## Mg$_{6}$CdZnO$_{8}$ (No. 12), ε_[100] = +0.75%, uniaxial
DFT-PBE results
calculated band gap: 2.53 eV

## Ag$_{2}$CdPb (No. 25)
SevenNet-l3i5 (machine-learned potential) results
arithmetic mean of the Voigt and Reuss shear moduli: 5.30 GPa
Hill-averaged Young's modulus: 15.37 GPa
Hill-averaged Poisson ratio: 0.452
longitudinal sound velocity v$_{l}$ (polycrystalline): 2.463 km/s
polycrystalline shear wave velocity: 0.733 km/s
Debye temperature derived from elastic moduli: 88.02 K

## In$_{3}$GaP$_{3}$Sb (No. 6), ε_[010] = +1%, uniaxial
DFT-PBEsol results
lattice parameter along the a axis: 7.244 Å
unit cell dimension b: 4.220 Å
lattice constant c: 7.281 Å
mass per unit volume: 4.966 g/cm^3
mean nearest-neighbor separation: 2.504 Å
minimum first-shell distance around P: 2.406 Å

## indium(III) phosphide (No. 186), at 10 gigapascals
r2SCAN+D4 results
total (electronic + ionic) dielectric constant: 10.7
lab value: InP (cubic, F-43m) at ambient pressure: static permittivity = 12.4

## GaAlO3 (Pm-3m)
DFT (LDA) results
compression modulus: 189 GPa

## strontium zirconium oxide (No. 62)
DFT-r2SCAN results
calculated band gap: 4.31 eV

## HfWO$_{5}$ (No. 5), (100) plane strained biaxially by +2.4%
DFT-r2SCAN results
mean atomic volume: 12.6 A^3/atom

## Cd$_{6}$SeS$_{2}$Te$_{3}$ (No. 157)
DFT-HSE06 results
calculated band gap: 1.00 eV